Calculated properties

Within r2SCAN, neutral arsenic on the indium site (site 1 of 6) in ordered InP₀.₈₇₅As₀.₁₂₅ (Amm2, #38) (32-site supercell) is found to have a mean radial displacement of the defect's first coordination shell (positive outward) of -0.010 angstrom and a maximum atomic displacement in the host lattice of 0.016 angstrom.
Within r2SCAN, neutral gold on the bismuth site (next to 4 Au, 3 Bi and 3 In) in AuInBi (P3m1, #156) (36-site supercell) is found to have a mean radial displacement of the defect's first coordination shell (positive outward) of -0.048 angstrom and a maximum atomic displacement in the host lattice of 0.183 angstrom.
A neutral Ge vacancy (site 5 of 10) in SnGe5 (P1) (36-atom cell) was studied in r2SCAN, where its mean radial displacement of the defect's first coordination shell (positive outward) equals -0.500 angstrom and its maximum atomic displacement in the host lattice equals 1.960 angstrom.
A neutral Ti-on-V antisite in Ti2V3Fe (R-3m) (24-atom cell) was studied in r2SCAN, where its mean radial displacement of the defect's first coordination shell (positive outward) equals 0.027 angstrom and its maximum atomic displacement in the host lattice equals 0.041 angstrom.
Within HSE06, a neutral sulfur-site vacancy (site 4 of 4) in ordered Mg₀.₄Zn₀.₆S₀.₈Se₀.₂ (Cm, #8) (30-site supercell) is found to have a mean radial displacement of the defect's first coordination shell (positive outward) of -0.252 angstrom and a maximum atomic displacement in the host lattice of 0.512 angstrom.
Neutral magnesium on the indium site in ordered MgIn₁.₅Ga₀.₅O₄ (R-3m, #166) (56-site supercell) was studied in r2SCAN, where its mean radial displacement of the defect's first coordination shell (positive outward) equals -0.052 angstrom and its maximum atomic displacement in the host lattice equals 0.074 angstrom.
Within r2SCAN, neutral magnesium on the silver site in BaMg₂Ag₄ (I4/mmm, #139) (28-site supercell) is found to have a mean radial displacement of the defect's first coordination shell (positive outward) of 0.025 angstrom and a maximum atomic displacement in the host lattice of 0.107 angstrom.
Neutral iron on the selenium site in Rb₂FeSe₂O₆ (R-3m, #166) (44-site supercell) was studied in r2SCAN, where its mean radial displacement of the defect's first coordination shell (positive outward) equals 0.233 angstrom and its maximum atomic displacement in the host lattice equals 0.289 angstrom.
A neutral scandium-site vacancy in MgSc₂Br₆ (C2/m, #12) (27-site supercell) was studied in r2SCAN+D3(BJ), where its mean radial displacement of the defect's first coordination shell (positive outward) equals 0.003 angstrom and its maximum atomic displacement in the host lattice equals 0.193 angstrom.
A neutral barium-site vacancy in Ba₂Au₃Sn₄As (P-4m2, #115) (30-site supercell) was studied in r2SCAN, where its mean radial displacement of the defect's first coordination shell (positive outward) equals -0.021 angstrom and its maximum atomic displacement in the host lattice equals 0.105 angstrom.
Within r2SCAN, neutral zinc on the germanium site (site 1 of 2) in Zn₃In₂Ge₃N₈ (Cmm2, #35) (32-site supercell) is found to have a mean radial displacement of the defect's first coordination shell (positive outward) of 0.121 angstrom and a maximum atomic displacement in the host lattice of 0.142 angstrom.
A neutral tungsten-site vacancy in WCo₃Ni₄ (I4/mmm, #139) (32-site supercell) was studied in r2SCAN, where its mean radial displacement of the defect's first coordination shell (positive outward) equals -0.043 angstrom and its maximum atomic displacement in the host lattice equals 0.125 angstrom.